Relaxed structures from a DFT study of (CH3)2NNH2 adsorbed on Rh(111) precovered with 1.3 hfac per nm²

They can include metastable forms and reference structures, such as a clean host or a free molecule. Learned potentials proposed many of the starting structures, and made any amorphous part.

A slab (C12F12H10N2O4Rh100), relaxed in rev-vdW-DF2 with the first 50 atoms held:
140
Lattice="13.4753 0 0 -6.7377 11.67 0 0 0 25" pbc="T T F"
Rh 0 1.556 6
Rh 2.695 1.556 6
Rh 5.39 1.556 6
Rh 8.085 1.556 6
Rh 10.78 1.556 6
Rh -1.347 3.89 6
Rh 1.348 3.89 6
Rh 4.043 3.89 6
Rh 6.738 3.89 6
Rh 9.433 3.89 6
Rh -2.695 6.224 6
Rh 0 6.224 6
Rh 2.695 6.224 6
Rh 5.39 6.224 6
Rh 8.085 6.224 6
Rh -4.043 8.558 6
Rh -1.347 8.558 6
Rh 1.348 8.558 6
Rh 4.043 8.558 6
Rh 6.738 8.558 6
Rh -5.39 10.892 6
Rh -2.695 10.892 6
Rh 0 10.892 6
Rh 2.695 10.892 6
Rh 5.39 10.892 6
Rh 1.348 0.778 8.2
Rh 4.043 0.778 8.2
Rh 6.738 0.778 8.2
Rh 9.433 0.778 8.2
Rh 12.128 0.778 8.2
Rh 0 3.112 8.2
Rh 2.695 3.112 8.2
Rh 5.39 3.112 8.2
Rh 8.085 3.112 8.2
Rh 10.78 3.112 8.2
Rh -1.347 5.446 8.2
Rh 1.348 5.446 8.2
Rh 4.043 5.446 8.2
Rh 6.738 5.446 8.2
Rh 9.433 5.446 8.2
Rh -2.695 7.78 8.2
Rh 0 7.78 8.2
Rh 2.695 7.78 8.2
Rh 5.39 7.78 8.2
Rh 8.085 7.78 8.2
Rh -4.043 10.114 8.2
Rh -1.347 10.114 8.2
Rh 1.348 10.114 8.2
Rh 4.043 10.114 8.2
Rh 6.738 10.114 8.2
Rh 1.352 2.33 10.344
Rh -0.005 4.67 10.349
Rh 2.7 4.668 10.349
Rh 5.395 4.671 10.349
Rh -2.7 9.33 10.34
Rh 5.386 -0.001 10.356
Rh -1.33 2.32 10.384
Rh 4.029 2.313 10.425
Rh 6.728 2.332 10.361
Rh 9.44 2.342 10.372
Rh 8.086 4.673 10.368
Rh 10.763 4.659 10.367
Rh -1.351 7.002 10.351
Rh 1.342 7.014 10.355
Rh 4.055 7.01 10.356
Rh 6.763 7.001 10.425
Rh 9.429 6.996 10.364
Rh -0.029 9.349 10.435
Rh 2.693 9.34 10.352
Rh 5.402 9.336 10.377
Rh 8.08 9.315 10.404
Rh -4.049 11.666 10.352
Rh 1.344 11.665 10.362
Rh 4.066 11.653 10.388
Rh 6.739 11.658 10.367
Rh -0.002 1.644 12.546
Rh 8.112 1.567 12.483
Rh 10.79 1.554 12.515
Rh -1.339 3.91 12.514
Rh 1.356 3.948 12.507
Rh 4.037 3.918 12.524
Rh 6.709 3.893 12.505
Rh 0.025 6.232 12.515
Rh 2.7 6.238 12.523
Rh 5.368 6.217 12.526
Rh 4.008 8.548 12.518
Rh -4.027 8.619 12.536
Rh 1.34 8.565 12.528
Rh -2.696 10.912 12.48
Rh 2.697 10.888 12.516
Rh 2.658 1.584 12.599
Rh 5.386 1.555 12.612
Rh 9.442 3.879 12.585
Rh -2.652 6.202 12.553
Rh -1.369 8.559 12.588
Rh 6.742 8.561 12.576
Rh -5.357 10.902 12.583
Rh 0.01 10.93 12.662
Rh 8.099 6.204 12.755
Rh 5.386 10.896 12.772
O 1.199 1.339 14.267
O -2.799 8.266 14.262
C -3.007 6.901 14.472
C -5.731 11.642 14.491
O 9.112 4.15 14.584
O 6.503 8.878 14.575
N 5.642 1.072 14.658
C 9.009 6.606 14.668
C 6.289 11.32 14.662
C 8.452 5.284 14.763
C 5.789 9.977 14.769
N -0.218 11.55 14.771
H 8.229 1.144 14.865
H 4.719 0.841 15.047
H 8.436 7.415 15.14
H -1.819 10.199 15.138
H 12.45 0.433 15.17
H 6.052 1.846 15.2
C 7.774 0.309 15.428
F 6.518 3.99 15.388
F -0.8 6.864 15.421
F 3.827 8.717 15.379
H 1.727 11.131 15.422
C -2.078 6.429 15.601
H -0.204 9.634 15.617
C -0.872 10.505 15.597
F 3.071 0.157 15.726
F -2.036 5.093 15.747
C 7.255 5.108 15.709
F 6.409 6.149 15.732
C -4.904 11.226 15.717
C 4.644 9.733 15.756
F -4.697 9.905 15.83
F 3.866 10.831 15.951
H 7.568 0.625 16.467
H -1.041 10.878 16.622
F -2.495 6.954 16.79
F -5.513 11.64 16.86
F 7.703 4.908 16.973
F 5.16 9.396 16.962

A slab (C12F12H10N2O4Rh100), relaxed in rev-vdW-DF2 with the first 50 atoms held:
140
Lattice="13.4753 0 0 -6.7377 11.67 0 0 0 25" pbc="T T F"
Rh 0 1.556 6
Rh 2.695 1.556 6
Rh 5.39 1.556 6
Rh 8.085 1.556 6
Rh 10.78 1.556 6
Rh -1.347 3.89 6
Rh 1.348 3.89 6
Rh 4.043 3.89 6
Rh 6.738 3.89 6
Rh 9.433 3.89 6
Rh -2.695 6.224 6
Rh 0 6.224 6
Rh 2.695 6.224 6
Rh 5.39 6.224 6
Rh 8.085 6.224 6
Rh -4.043 8.558 6
Rh -1.347 8.558 6
Rh 1.348 8.558 6
Rh 4.043 8.558 6
Rh 6.738 8.558 6
Rh -5.39 10.892 6
Rh -2.695 10.892 6
Rh 0 10.892 6
Rh 2.695 10.892 6
Rh 5.39 10.892 6
Rh 1.348 0.778 8.2
Rh 4.043 0.778 8.2
Rh 6.738 0.778 8.2
Rh 9.433 0.778 8.2
Rh 12.128 0.778 8.2
Rh 0 3.112 8.2
Rh 2.695 3.112 8.2
Rh 5.39 3.112 8.2
Rh 8.085 3.112 8.2
Rh 10.78 3.112 8.2
Rh -1.347 5.446 8.2
Rh 1.348 5.446 8.2
Rh 4.043 5.446 8.2
Rh 6.738 5.446 8.2
Rh 9.433 5.446 8.2
Rh -2.695 7.78 8.2
Rh 0 7.78 8.2
Rh 2.695 7.78 8.2
Rh 5.39 7.78 8.2
Rh 8.085 7.78 8.2
Rh -4.043 10.114 8.2
Rh -1.347 10.114 8.2
Rh 1.348 10.114 8.2
Rh 4.043 10.114 8.2
Rh 6.738 10.114 8.2
Rh 2.702 4.659 10.328
Rh -4.041 7.006 10.349
Rh 4.039 7.001 10.346
Rh 0 0.004 10.369
Rh 10.782 0.003 10.353
Rh -1.324 2.342 10.436
Rh 1.349 2.314 10.356
Rh 4.041 2.326 10.354
Rh 6.732 2.34 10.358
Rh 9.443 2.34 10.358
Rh -2.688 4.673 10.372
Rh 0.013 4.652 10.373
Rh 5.365 4.677 10.439
Rh 8.081 4.67 10.355
Rh -1.352 7.003 10.359
Rh 1.322 7.001 10.378
Rh 6.727 6.996 10.37
Rh -5.387 9.347 10.379
Rh -2.677 9.327 10.379
Rh -0.01 9.329 10.378
Rh 2.677 9.317 10.409
Rh 5.377 9.334 10.364
Rh -4.059 11.655 10.377
Rh -1.352 11.664 10.357
Rh 1.346 11.665 10.355
Rh 5.42 1.551 12.52
Rh 8.094 1.564 12.529
Rh 10.761 1.562 12.535
Rh 1.382 3.91 12.504
Rh 6.739 3.892 12.534
Rh 9.411 3.879 12.524
Rh 0.045 6.178 12.505
Rh 2.708 6.226 12.46
Rh 8.096 6.212 12.518
Rh -4.048 8.549 12.507
Rh 6.76 8.562 12.49
Rh -2.679 10.892 12.526
Rh 0.006 10.926 12.52
Rh 2.689 10.909 12.52
Rh 5.362 10.895 12.506
Rh 2.743 1.52 12.571
Rh -1.328 3.903 12.579
Rh 4.034 3.881 12.588
Rh -2.731 6.221 12.613
Rh 1.335 8.536 12.586
Rh 4.056 8.558 12.596
Rh -5.386 10.878 12.595
Rh 5.384 6.254 12.681
Rh -1.358 8.578 12.738
Rh 0.007 1.538 12.759
O 2.557 3.612 14.245
O -0.779 5.359 14.296
C 2.36 2.246 14.478
C -1.863 6.17 14.527
O 0.803 7.988 14.541
O -5.741 11.16 14.592
C 0.902 1.949 14.671
C -1.666 7.633 14.678
N 4.192 8.09 14.652
C -0.448 8.419 14.72
C 0.341 0.628 14.767
N 5.039 6.877 14.802
H 6.783 8.083 14.941
H 3.241 7.887 15.001
H 3.341 5.644 15.125
H 0.336 2.759 15.151
H -2.514 8.115 15.173
H 4.592 8.857 15.211
F 0.375 10.611 15.302
F 4.575 2.112 15.415
F 10.418 4.282 15.426
F 5.13 11.028 15.398
H 6.955 6.401 15.52
C 6.286 7.27 15.499
C 3.263 1.822 15.643
H 4.899 4.952 15.632
C -2.751 5.581 15.633
C 4.303 5.872 15.606
C 12.618 0.465 15.712
F 11.784 1.522 15.73
C -0.501 9.634 15.661
F 9.552 6.264 15.772
F -1.724 10.197 15.754
F 3.173 0.518 15.937
H 6.058 7.6 16.529
H 4.14 6.252 16.63
F 2.913 2.518 16.768
F -2.115 5.651 16.833
F -0.141 9.236 16.911
F 13.062 0.269 16.978

A slab (C12F12H10N2O4Rh100), relaxed in rev-vdW-DF2 with the first 50 atoms held:
140
Lattice="13.4753 0 0 -6.7377 11.67 0 0 0 25" pbc="T T F"
Rh 0 1.556 6
Rh 2.695 1.556 6
Rh 5.39 1.556 6
Rh 8.085 1.556 6
Rh 10.78 1.556 6
Rh -1.347 3.89 6
Rh 1.348 3.89 6
Rh 4.043 3.89 6
Rh 6.738 3.89 6
Rh 9.433 3.89 6
Rh -2.695 6.224 6
Rh 0 6.224 6
Rh 2.695 6.224 6
Rh 5.39 6.224 6
Rh 8.085 6.224 6
Rh -4.043 8.558 6
Rh -1.347 8.558 6
Rh 1.348 8.558 6
Rh 4.043 8.558 6
Rh 6.738 8.558 6
Rh -5.39 10.892 6
Rh -2.695 10.892 6
Rh 0 10.892 6
Rh 2.695 10.892 6
Rh 5.39 10.892 6
Rh 1.348 0.778 8.2
Rh 4.043 0.778 8.2
Rh 6.738 0.778 8.2
Rh 9.433 0.778 8.2
Rh 12.128 0.778 8.2
Rh 0 3.112 8.2
Rh 2.695 3.112 8.2
Rh 5.39 3.112 8.2
Rh 8.085 3.112 8.2
Rh 10.78 3.112 8.2
Rh -1.347 5.446 8.2
Rh 1.348 5.446 8.2
Rh 4.043 5.446 8.2
Rh 6.738 5.446 8.2
Rh 9.433 5.446 8.2
Rh -2.695 7.78 8.2
Rh 0 7.78 8.2
Rh 2.695 7.78 8.2
Rh 5.39 7.78 8.2
Rh 8.085 7.78 8.2
Rh -4.043 10.114 8.2
Rh -1.347 10.114 8.2
Rh 1.348 10.114 8.2
Rh 4.043 10.114 8.2
Rh 6.738 10.114 8.2
Rh 2.69 0.004 10.336
Rh 5.397 0.004 10.346
Rh -2.689 9.329 10.332
Rh -1.347 2.33 10.352
Rh 1.34 2.331 10.365
Rh 4.031 2.32 10.414
Rh 6.731 2.337 10.361
Rh 9.437 2.348 10.377
Rh -0.005 4.665 10.354
Rh 2.696 4.666 10.355
Rh 5.395 4.676 10.354
Rh 8.086 4.68 10.369
Rh 10.763 4.659 10.375
Rh -1.348 6.999 10.353
Rh 1.344 7.01 10.357
Rh 4.055 7.011 10.359
Rh 6.764 7.019 10.436
Rh 9.432 6.996 10.359
Rh -5.385 9.338 10.418
Rh -0.022 9.347 10.437
Rh 2.695 9.338 10.357
Rh 5.399 9.345 10.384
Rh 1.344 11.666 10.368
Rh 4.057 11.662 10.375
Rh 6.733 11.666 10.361
Rh 8.111 1.565 12.489
Rh 10.778 1.558 12.505
Rh -1.325 3.885 12.519
Rh 1.355 3.915 12.519
Rh 4.035 3.907 12.526
Rh 6.714 3.898 12.505
Rh 0.032 6.218 12.517
Rh 2.702 6.228 12.528
Rh 5.373 6.229 12.532
Rh 4.012 8.543 12.525
Rh -4.008 8.6 12.523
Rh 1.348 8.559 12.533
Rh -5.311 10.894 12.509
Rh -2.666 10.905 12.459
Rh 2.698 10.884 12.521
Rh 2.696 1.544 12.575
Rh 0 1.593 12.61
Rh 5.41 1.564 12.602
Rh 9.441 3.88 12.594
Rh -2.645 6.194 12.561
Rh -1.354 8.55 12.588
Rh 6.759 8.588 12.6
Rh 0.003 10.925 12.675
Rh 5.36 10.909 12.73
Rh 8.098 6.213 12.753
O 1.731 0.343 14.303
O -2.812 8.271 14.256
C 0.491 0.893 14.527
C -3.017 6.904 14.473
O 6.929 9.362 14.531
O 9.083 4.159 14.59
C 12.78 0.016 14.666
N 5.603 1.112 14.655
C 8.999 6.617 14.668
C 5.943 10.239 14.711
C 8.432 5.299 14.764
N -0.33 11.54 14.799
H 4.665 0.946 15.048
H 8.199 0.997 14.961
H 8.434 7.432 15.14
H -2.074 10.367 15.091
H 11.949 0.531 15.155
H 6.054 1.873 15.184
F 4.408 8.473 15.308
F 1.561 2.854 15.423
F 6.482 4.033 15.4
F -0.81 6.851 15.425
C 7.657 0.212 15.515
C 0.565 1.958 15.629
C -2.097 6.444 15.613
H -0.549 9.611 15.604
C -1.109 10.554 15.584
H 1.544 10.983 15.551
C 7.233 5.143 15.709
F 6.399 6.198 15.719
C 4.874 9.693 15.671
F -0.591 2.645 15.765
F -2.083 5.115 15.791
F 3.792 10.513 15.801
H 7.427 0.556 16.541
H -1.267 10.926 16.612
F 0.822 1.365 16.831
F -2.505 7.009 16.789
F 5.411 9.556 16.907
F 7.675 4.954 16.976
